With PBE, we obtain for ordered Hf0.5Ti0.5Si2(010) (No. 38) (film thickness 7.2 Å) a WF of 4.53 eV. With r2SCAN, we obtain for a (111) film of GdPt3 (about 9 Å thick, with Zr for the outermost Gd) a WF of 5.15 eV. Calculations on MoRu(110) (No. 221) (film thickness 6.6 Å) with PBEsol yield a WF of 4.74 eV. With PBEsol, we obtain for AlLuMgY(110) (No. 216) (film thickness 10.2 Å) a WF of 3.90 eV.